First-principles data

Calculations on a C atom (in C16H41HfN4; bonded to 3 H and C; C-C 1.52 Å) of reacted Hf(NEt2)4 (turned into C16H41HfN4 (with H from the slab, on O)) on amorphous SiO2 with 4.1 OH per nm² (coverage 0.34 per nm²) with HSE06 ΔSCF on r2SCAN+rVV10 geometries (remark: its lab check passed, but had no case like this; one small patch, and a learned potential made the glass; the surface is metastable, as it has a lower form; other products may be lower) yield a C 1s core-electron binding energy (CEBE) from the adsorbate-free substrate's vacuum level on a scale anchored to one measured line of 289.19 eV.